{"formula": "Pd2BaPGe", "sg": "P4mm", "xc": "SCAN", "theoretical bandgap energy [eV]": 0.0}
{"formula": "ReVTa", "sg": "Imma", "xc": "r²SCAN", "theoretical bandgap energy [eV]": 0.0}